Calculated properties

Compound	Space group	Case	lab value	Method	Remark	Result
Zn4Si3GeN8	P1	-	-	HSE12s	-	theoretical band gap 4.82 eV
Ti-Zr-Ni compound TiZrNi2	Amm2	-	-	HSEsol+SOC	-	density of states within about 0.2 eV of the Fermi level 0.414 states/eV per atom; mean Fermi velocity 3.702 10⁵ m/s
Ta-Cu-Co compound TaCuCo4	F-43m	-	-	LDA	-	theoretical band gap 0.00 eV
TiTa4CN4	P3m1	-	-	LDA (VWN)	-	theoretical band gap 0.00 eV
MnK2Cl4Br2	I4/mmm	-	-	r2SCAN+SOC	-	mean electron mass 0.75 m_e
cadmium lead sulfide CdPb4S5	Immm	-	-	PBEsol	-	transverse speed of sound in a polycrystal 1.924 km/s; elastic Debye temperature 220.5 K
Hg3BeTe2S2	Cmm2	-	-	r2SCAN	-	mean distance from S to its nearest neighbour 2.092 Å
Ti-Mo-Ni-Al compound TiMoNiAl	F-43m	-	-	HSE06	without LO-TO splitting	top optical phonon 322 cm-1
tantalum niobium cobalt silicide TaNb3Co4Si4	P-43m	-	-	LDA	-	longitudinal speed of sound in a polycrystal 6.953 km/s; transverse speed of sound in a polycrystal 3.887 km/s; elastic Debye temperature 532.3 K
zinc-blende magnesium telluride	-	+1.6% biaxial strain in the (001) plane	-	r2SCAN	-	energy relative to the unstrained cell 1.970 meV/atom; mean in-plane stress, positive in tension 0.578 GPa
rhombohedral boron nitride	-	+1% uniaxial strain along [11-20]	unstrained BN (r-BN, R3m): a = 2.504, c = 10 Å (298 K, X-ray structural analysis); unstrained BN (rhombohedral, R3m): density = 2.25 g/cm³	r2SCAN+rVV10	-	lattice constant a 2.504 Å; lattice constant c 9.683 Å; density 2.337 g/cm³; mean distance to the nearest neighbour 1.445 Å; shortest distance from N to its first shell of neighbours 1.445 Å; longest distance from N to its first shell of neighbours 1.453 Å
Au2InO4	I41/a	-	-	r2SCAN	-	energy of formation -0.64 eV/atom
tungsten titanium molybdenum sulfide W2TiMoS8	Pmm2	-	-	r2SCAN+rVV10	-	lowest optical phonon at the zone centre (negative if imaginary) 26.07 cm⁻¹
VCuAl	I4mm	on the lattice of TaCuAl	-	r2SCAN+SOC	-	density of states within about 0.2 eV of the Fermi level 0.616 states/eV per atom; mean Fermi velocity 3.108 10⁵ m/s
cesium lithium indium chloride Cs2LiInCl6	P-3m1	+1.5% uniaxial strain along [1-100]	-	HSE06	-	lattice constant a 7.509 Å; lattice constant c 6.296 Å; density 3.275 g/cm³; mean distance to the nearest neighbour 2.766 Å; shortest distance from Cl to its first shell of neighbours 2.522 Å; longest distance from Cl to its first shell of neighbours 2.593 Å
Ca-Zn-Ag-In compound CaZnAgIn	F-43m	on the lattice of CaAuAgIn	-	r2SCAN+SOC	-	density of states within about 0.2 eV of the Fermi level 0.307 states/eV per atom; mean Fermi velocity 9.181 10⁵ m/s